Simulation summary

HLE16 predicts that CdPbSnS3 (Pmn21) (remark: doubtful) has a me* of 0.32 m_e.

mBJ gives K₆O₂Se (P3̄1m, No. 162) a me* of 0.59 m_e.

AM05 predicts that TaScN₂O (Pmc2₁, No. 26) has a me* of 0.72 m_e.

GGA-PBEsol predicts that LuLaO₃ (Pmn2₁, No. 31) has a me* of 0.67 m_e.

r²SCAN predicts that Nb₅TaZr₂S₁₂ (P1, No. 1) has a me* of 0.52 m_e.

HSE gives Li₂MgSiSe₄ (Pmn2₁, No. 31) a me* of 0.27 m_e.

GGA-PBEsol predicts that NbScO₄ (C2/c, No. 15) has a me* of 1.40 m_e.

DFT-LDA predicts that CdZn4SSe4 (R3m) has a me* of 0.08 m_e.